Simulation summary

## reaction Mo(CH2CHCH2)Cp(CO)2* → Mo(cyclo[CCHCHCHCH])(CH2CHCH2)(CO)2* + H* on Mo(321) precovered with 10.8 NH per nm², lateral cell area: 1.67 nm²
rev-vdW-DF2 results
remark: this method missed its lab check on clean surfaces' barriers; the barrier may be far too high, as the top wasn't joined to the reactant; any barrier to entering the layer is left out; no saddle, as the path falls straight to the products
energy of the proposed path's top relative to the gas-phase reactant: 0.01 eV